* orthorhombic IrS2SeY (space group Pnma): HSE06+D3 high-frequency dielectric constant 10.74, min ω_opt(Γ) 64 cm⁻¹, max. Gamma-point phonon frequency (incl. LO/TO splitting) 403 cm⁻¹
* SiC (space group R-3m): r²SCAN density 1.82 g cm⁻³, energy above the convex hull of competing phases 849 meV per atom, atomisation energy per atom 5.59 eV per atom; vs measured: SiC (phase not stated): density = 3160 kg/m³, or 3.16 g/cm³ (293 K, high purity), cohesive energy = 1180 kJ/mol
* orthorhombic ferric arsenate (space group Pbcn), temperature: 300: r2SCAN+U (remark: without scattering by spins) lattice thermal conductivity along the most conductive direction at 300 K (BTE, r2SCAN+U) 13.61 W/m-K, average κ_L at 300 K without isotope scattering (r2SCAN+U, phonon BTE) 12.03 W/m-K, r2SCAN+U phonon thermal conductivity in the a direction at 300 K from Boltzmann transport theory 11.01 W/m-K, b-axis κ_L at 300 K from the phonon BTE with r2SCAN+U 11.34 W/m-K, phonon thermal conductivity in the c direction at 300 K from the BTE with r2SCAN+U force constants 13.61 W/m-K
* In2Sb3O10 (space group P-421m): GGA-PBEsol shear elastic modulus 73 GPa, Young's modulus E 192 GPa
* cubic GeKNbO6Sr (space group F-43m): DD-r2SCANH with spin-orbit coupling calculated energy band gap 5.30 eV
* half-Heusler ScPtSb (space group F-43m): GGA-PBEsol calculated energy band gap 0.67 eV
* Na3MnF6 (space group P21/c): r2SCAN+U (remark: the magnetic order is undecided) net spin moment 0.40 μB per atom
* LiGaO2 (space group I-42d): HSE ΔE_f -2.10 eV per atom
* Nb3Te4 (space group P63/m): r2SCAN+rVV10 net spin moment 0.00 μB per atom
* tetragonal AlGaRb2Sn4 (space group I-42d), (001) slab: r²SCAN (remark: may be polar) surface energy σ 0.50 J/m^2
* trigonal Cd4Ge2MgSe3Te4 (space group P3m1): r2SCAN+rVV10 ΔE_f -0.54 eV per atom
* Li12U3WN12 (space group Im-3m): r²SCAN ΔE_f -1.02 eV per atom
* orthorhombic AlHO (space group Cmmm): TASK calculated energy band gap 5.02 eV
* orthorhombic CsF9NaO2Y3 (space group Ama2), (011) slab: r2SCAN+rVV10 surface energy σ 0.69 J/m^2
* tetragonal ReV3W (space group I4mm), spin-orbit: if heavy: the Boltzmann equation for a metal (on r2SCAN's electron-phonon coupling, with PBEsol's spin-orbit correction) phonon contribution to the electrical resistivity at 300 K 7.70 micro-ohm cm, ρ_ph(300 K) along the best-conducting direction (r2SCAN, SOC-corrected where applicable) 6.33 micro-ohm cm, maximum-to-minimum directional resistivity ratio from r2SCAN with any spin-orbit coupling correction 2.15, electronic mean free path ℓ at T = 300 K from r²SCAN, with any spin–orbit coupling correction included 12.4 nm, Drude relaxation time at 300 K (r2SCAN, with any spin-orbit correction) 18.3 fs, line resistivity at 8 nm linewidth and 300 K (square cross-section, r2SCAN with any spin-orbit coupling correction) 16.1 micro-ohm cm
* monoclinic LaO6SrTaV (space group Pc): r2SCAN+U shear elastic modulus 79 GPa, Young's modulus E 202 GPa